- BaMoO4 (P21/m), F on O's site, site 2e at 0.36 0.25 0.01, in the growth that favours it most: r2SCAN with HSE06 band edges (remark: further charges may be stable) defect formation energy E^f for a mid-gap Fermi level 0.34 eV
- half-Heusler ScPtSb (F-43m), Te on Sb's site: r2SCAN with HSE06 band edges (remark: further charges may be stable) donor level (+1/0) above E_v 0.90 eV, donor level (+1/0) below E_c 0.04 eV
- NdMgPt intermetallic (P-62m), (0001) face, outermost layer Nd3Pt, subsurface Mg3Pt2: DFT-r2SCAN workfunction 3.00 eV
- Bi6SeO12 (R-3), Vac_{O} defect, 18f site at (0.04, 0.16, 0.89), in equilibrium with the host's decomposition products: r2SCAN with HSE06 band edges (remark: further charges may be stable) defect formation energy E^f for a mid-gap Fermi level 0.11 eV
- zinc-blende GaAs, Si_{As}–Vac_{As}: DFT-HSE06 transition level (+2/0) above E_v 0.29 eV, transition level (+2/0) below E_c 1.06 eV, transition level (0/-2) above E_v 1.04 eV, transition level (0/-2) below E_c 0.31 eV
- BaPtAuAl5 intermetallic (Imm2), (100) face, outermost layer BaPtAuAl5, subsurface BaPtAuAl5: DFT-r2SCAN surface energy per unit area 1.13 J/m^2
- Zr0.75Cr0.25O2 (P21/c), random substitutional alloy: DFT-r2SCAN mean atomic volume 11.1 A^3/atom
- titanium lead oxide Ti6Pb2O (P-3m1), (0001) face, outermost layer a half-occupied layer of O, subsurface Pb: DFT-r2SCAN direction-averaged surface stress (tensile positive) 1.0 N/m
- zinc-blende Si0.5Ge0.5, P_{Si}–Vac_{Si}, compositionally ordered alloy: DFT-HSE06 (remark: P_Si–v_Si(-1) can rearrange into a lower defect; P_Si–v_Si can rearrange into a lower defect; P_Si(+1) can rearrange into a lower defect) E_b ((P_{Si}-Vac_{Si})^{-1} from P_{Si}^{+1} + Vac_{Si}^{-2}, positive if bound) 0.78 eV
- β-K2SO4-type Cs2ZnCl4(100) slab, outermost layer Cs, subsurface 2 Cl, Cl, Zn and Cs, from the bulk band edges: DFT-HSE06 ionization potential 7.69 eV
- lithium yttrium copper phosphide LiYCu2P2 (P-3m1), (0001) face, outermost layer a half-occupied layer of Li, subsurface Cu: DFT-r2SCAN workfunction 2.84 eV
- barium strontium oxide BaSr5O6 (C2/m), (111) face, outermost layer Sr2O2, subsurface BaSrO2, from the bulk band edges: DFT-r2SCAN electron affinity χ 0.27 eV
- orthorhombic ZnGeN2, Al_{Zn} defect: r2SCAN with HSE06 band edges donor level (+1/0) above E_v 3.22 eV, donor level (+1/0) below E_c 0.03 eV
- Cu2ZnSi0.75Ge0.25S4 (Pmn21), random substitutional alloy: DFT-HSE06 energy of the lowest conduction band near the k-point (0, 0, 0.4) above the valence-band top 2.53 eV, energy of the lowest conduction band near the k-point (0, 0.5, 0.34) above the valence-band top 2.59 eV
- BaMgAsF (P4/nmm), excess electron self-trapped as a small polaron: DFT-r2SCAN (remark: no self-trapped carrier was found) energy gain upon self-trapping 0.00 eV
- Al0.75Ti0.25N (P63mc), random alloy: DFT-r2SCAN average Al–N nearest-neighbor distance 1.89 angstrom, average Ti–N nearest-neighbor distance 2.03 angstrom
- CsCl-type BaSe(211) slab, outermost layer a half-occupied layer of BaSe, subsurface BaSe, from the bulk band edges: r2SCAN+rVV10 electron affinity χ 2.47 eV; vs measured: BaSe (cubic, Fm-3m): electron affinity = 0.95 eV (298 K)
- V1.5Nb0.5B3 (Cmcm), random substitutional alloy: DFT-r2SCAN mean atomic volume 8.7 A^3/atom
- mercury cadmium oxide HgCd5O6 (C2/m), (11-1) face, outermost layer O, subsurface 2 Cd: DFT-r2SCAN direction-averaged surface stress (tensile positive) 0.4 N/m
- CsSmSiS4 (P212121), H_{i} defect: r2SCAN+rVV10 with HSE06 band edges (remark: 4f levels left out) transition level (+1/-1) above E_v 2.44 eV, transition level (+1/-1) below E_c 1.38 eV
- ordered Mg0.2Zn0.8O (P3m1), H_{i} defect: DFT-HSE06 donor level (+1/0) above E_v 2.67 eV, donor level (+1/0) below E_c 0.05 eV
- spinel ZnAl2Se4: DFT-r2SCAN energy above the convex hull 42 meV per atom, cohesive energy 3.63 eV atom⁻¹, crystal density 4.87 g/cm3; vs measured: density = 4.84 g/cm³ (spinel, metastable high-pressure phase, X-ray density)
- Ag2HgSiO4(100) slab (Fmm2), outermost layer a half-occupied layer of Ag, subsurface O: DFT-r2SCAN direction-averaged surface stress (tensile positive) 0.4 N/m
- orthorhombic perovskite YGaO3, Ga_{i} defect, at the defect's most favorable μ limit: r2SCAN with HSE06 band edges (remark: further charges may be stable) defect formation energy E^f for a mid-gap Fermi level 3.60 eV
- Mg3HgS4 (Pmn21), Al on Mg's site, site 2a at 0 0.17 0: r2SCAN with HSE06 band edges (remark: further charges may be stable) unpaired electron number in the q = +1 state 0.00, unpaired electron number in the q = 0 state 1
- CoF2 (P42/mnm), (101) surface, ending in F over Co, from the bulk band edges: r2SCAN+U ionization potential 7.20 eV
- LaRh2Si2N (I4/mmm), (103) surface, ending in N over Rh: DFT-r2SCAN workfunction 4.40 eV
- La3YAl8 (P3m1), (10-10) surface, ending in LaYAl over 2 Al and, on the other side, ending in La2Al over 2 Al: DFT-r2SCAN mean E_surf 1.13 J/m^2, mean tensile surface stress τ (in-plane average) 2.1 N/m
- Sc2S3 (Fddd), Sc vacancy, site 16g at 0.12 0.12 0.38: DFT-HSE06 transition level (+1/-1) above E_v 0.88 eV, transition level (+1/-1) below E_c 1.11 eV, transition level (-1/-3) above E_v 1.12 eV, transition level (-1/-3) below E_c 0.88 eV
- hafnium sulfide HfS3 (P21/m), Se_{S} defect, 2e site, x = 0.62, y = 0.25, z = 0.83, in the growth limit that most favours the defect: r2SCAN+rVV10 with HSE06 band edges defect formation energy E^f for a mid-gap Fermi level 0.14 eV
- hexagonal BN, As_{i} defect: r2SCAN+rVV10 with HSE06 band edges unpaired electron number in the q = +2 state 1, unpaired electron number in the q = +1 state 2, unpaired electron number in the q = 0 state 1, unpaired electron number in the q = -1 state 0.00, unpaired electron number in the q = -3 state 0.00
- ZnP4O11 (P-1), (010) surface, ending in O over O, 2 O, P, PO, P and O: DFT-r2SCAN surface energy per unit area 0.73 J/m^2